| formula | space group | system | theory | remark | surface energy [J/m2] |
|---|---|---|---|---|---|
| antifluorite Mg$_{2}$Ge (111) surface | Fm$\bar{3}$m | thickness t = 3.7 Å | LDA | doubtful: it includes the strain energy of another functional's geometry | 0.72 |
| B$_{2}$NP (11$\bar{2}$0) surface | R3m | thickness t = 13.0 Å | r²SCAN | doubtful: it includes the strain energy of another functional's geometry | 0.39 |